DFT results

crystal & space group & system & theory & ΔE$_{f}$ [eV] \\
\hline
Mg$_{3}$Pd$_{12}$Al & P4/mmm & neutral aluminum antisite on the magnesium site (AlMg) (site 2 of 2), 32-atom supercell, referenced to the pure elements & DFT (PBEsol) & -0.7 \\
TiPdIn & P6$_{3}$/mmc & neutral nitrogen in an interstitial position (N$_\text{i}$), 36-atom supercell, referenced to the pure elements & DFT (PBEsol) & 0.1 \\